Computed values

FeRu2Rh intermetallic (space group I-4m2) by SevenNet-l3i5 (machine-learned potential) (remark: not the ground state; without LO-TO splitting) => top zone-centre optical mode 222 cm^-1
Zr5MoCu2 (space group I4/mmm) by EAM (force field) (remark: doubtful: it relaxed to a cell whose proportions differ from the given one's by over 8%; without LO-TO splitting) => top zone-centre optical mode 233 cm^-1
Ta7W (space group Cmmm) by EAM (force field) (remark: without LO-TO splitting) => top zone-centre optical mode 165 cm^-1
Sb2RuTiO6 (space group C2/m) by PBEsol (remark: without LO-TO splitting) => top zone-centre optical mode 741 cm^-1
RuPt3Al4 intermetallic (space group P4/mmm) by HSE06 (remark: without LO-TO splitting) => top zone-centre optical mode 390 cm^-1
ordered Mg0.5Hg0.5S0.75Se0.25 (space group R3m) by PBEsol (remark: without LO-TO splitting) => top zone-centre optical mode 356 cm^-1
Mn5Ga2Al intermetallic (space group I4/mmm) by MACE-MPA-0 (machine-learned potential) (remark: not the ground state; without LO-TO splitting) => top zone-centre optical mode 304 cm^-1
Ba4Sr6PdAu intermetallic (space group Pmmm) by MACE-MPA-0 (machine-learned potential) (remark: without LO-TO splitting) => top zone-centre optical mode 127 cm^-1
Zr7Rh6 (space group R-3m) by MACE-MPA-0 (machine-learned potential) (remark: without LO-TO splitting) => top zone-centre optical mode 224 cm^-1
LaZrPd2Ge2 (space group P-3m1) by MACE-MPA-0 (machine-learned potential) (remark: without LO-TO splitting) => top zone-centre optical mode 200 cm^-1
CrFe5Ni intermetallic (space group R3m) by MEAM (force field) (remark: without LO-TO splitting) => top zone-centre optical mode 257 cm^-1
Br1 Ge1 P1 (space group P6_3mc) by rev-vdW-DF2 (remark: without LO-TO splitting) => top zone-centre optical mode 337 cm^-1